crystal; symmetry; method; result
Zn₃Sr₂O₅ (112); Immm; r2SCAN; surface energy 1.00 J/m2
Pt₃Ta; Pm3̄m; PBEsol; net moment 0.00 μB/atom